First-principles data

## (H3O)KSO4 (P21/c)
r²SCAN+rVV10 results
formation energy from the elements: -1.50 eV/atom

## Eu6N3I2Cl (P-3m1)
r²SCAN results
formation energy from the elements: -1.51 eV/atom

## Ba2La3Cu4O11 (I4mm)
r²SCAN results
formation energy from the elements: -2.29 eV/atom

## Bi4As4Te3 (R-3m)
r²SCAN+rVV10 results
formation energy from the elements: -0.06 eV/atom

## Li3Mn2Fe3O8 (P1)
r²SCAN results
formation energy from the elements: -1.92 eV/atom

## RbBiV2O6 (P4/mmm)
r²SCAN+U results
formation energy from the elements: -2.15 eV/atom

## Yb3Au4 (R-3)
r²SCAN results
formation energy from the elements: -0.91 eV/atom

## Hg3MoO6 (P-1)
r²SCAN+rVV10 results
formation energy from the elements: -1.11 eV/atom

## Ca2Tb3Si3 (P63/mcm)
r²SCAN results
formation energy from the elements: -0.67 eV/atom

## silver nickel oxide (R-3m)
r²SCAN+U results
formation energy from the elements: -0.76 eV/atom

## zirconium oxide (P-3m1)
r²SCAN+D4 results
formation energy from the elements: -3.50 eV/atom
measured: ZrO2 (phase not stated): formation enthalpy = -1086 kJ/mol, or -3.751 eV/atom (298 K, nonstoichiometric compound)

## Cs2PbFe(CN)6 (R-3), no spin
r²SCAN+rVV10 results
formation energy from the elements: -0.15 eV/atom

## MgAuSb (F-43m)
r²SCAN results
formation energy from the elements: -0.48 eV/atom

## KTa(AsO4)2 (P-3m1)
r²SCAN results
formation energy from the elements: -1.97 eV/atom

## strontium fluorotitanate (R-3m)
PBE0 results
formation energy from the elements: -3.80 eV/atom

## BaAuAl2Ge (I4mm)
GGA-PBE results
formation energy from the elements: -0.56 eV/atom